First-principles data

Calculations on As on Ga's site next to interstitial H in zinc-blende GaAs (space group F-43m) (charge 0, spin 1/2, about C3v symmetry, nucleus: Ga with 4 As at 2.44 to 2.46 Å and 1 H at 2.62 Å, 2.46 Å from the atom with the most spin, mean of 3 alike) with HSE06 (remark: this charge is never the stable one) yield a net spin on the atom (in its Voronoi cell) of 0.003 electrons, a net s spin on the atom (in its PAW sphere) of -0.002 electrons, a net p spin on the atom (in its PAW sphere) of -0.003 electrons and a net d spin on the atom (in its PAW sphere) of 0.004 electrons. With r2SCAN on HSE06 geometries, we obtain for substitutional Ta in diamond-cubic germanium (space group Fd-3m, cubic) (at the measured lattice, charge -1, spin 1, about Td symmetry, nucleus: Ge with 4 Ge at 2.44 to 2.45 Å, 6.19 Å from the atom with the most spin, mean of 12 alike) a net spin on the atom (in its Voronoi cell) of 0.005 electrons. With DD-PBE0 on HSE06 geometries, we obtain for a B atom occupying a Si lattice site complexed with a vanadium atom occupying a Si lattice site in 4H-carborundum (4H polytype, charge -1, spin 1/2, on the hexagonal site of Si and the quasi-cubic site of Si, about C1 symmetry, nucleus: Si with 4 C at 1.85 to 1.89 Å, 3.11 Å from the atom with the most spin) a net spin on the atom (in its Voronoi cell) of 0.011 electrons. With DD-PBE0 on HSE06 geometries, we obtain for a Si atom occupying a Zr lattice site complexed with a Si atom occupying a Zr lattice site in baddeleyite (zirconium oxide) (charge -1, spin 1/2, about C1 symmetry, nucleus: Si with 6 O at 1.78 to 1.87 Å, part of the defect, 3.31 Å from the atom with the most spin) (remark: this charge is never the stable one) a net spin on the atom (in its Voronoi cell) of 0.015 electrons. Calculations on a Rh atom occupying a Ti lattice site in rutile titanium(IV) oxide (space group P4_2/mnm, tetragonal) (charge +1, spin 1, about Cs symmetry, nucleus: Ti with 6 O at 1.82 to 2.16 Å, 3.66 Å from the atom with the most spin, mean of 2 alike) with HSE06 yield a net spin on the atom (in its Voronoi cell) of -0.005 electrons, a net p spin on the atom (in its PAW sphere) of 0.001 electrons and a net d spin on the atom (in its PAW sphere) of -0.006 electrons. With PBEsol on HSE06 geometries, we obtain for Au on Si's site next to interstitial vanadium (V, which isn't a vacancy) in diamond cubic Si (space group Fd-3m) (charge 0, spin 1, about C3v symmetry, nucleus: V with 9 Si at 2.46 to 2.75 Å and 1 Au at 2.58 Å, part of the defect and with the most spin) a net spin on the atom (in its Voronoi cell) of 1.338 electrons. With DD-PBE0 on HSE06 geometries, we obtain for a Ti atom occupying a Hf lattice site complexed with a Hf vacancy in tetragonal hafnium(IV) silicate (space group I4_1/amd, tetragonal) (charge -1, spin 1/2, about C1 symmetry, nucleus: Si with 4 O at 1.58 to 1.66 Å, 3.21 Å from the atom with the most spin) (remark: this charge is never the stable one) a net spin on the atom (in its Voronoi cell) of -0.001 electrons. With DD-PBE0 on HSE06 geometries, we obtain for a Mn atom occupying a Si lattice site in sinoite (disilicon dinitride oxide) (charge -1, spin 2, about C1 symmetry, nucleus: Si with 1 O at 1.64 Å and 3 N at 1.67 to 1.74 Å, 3.13 Å from the atom with the most spin) a net spin on the atom (in its Voronoi cell) of 0.013 electrons.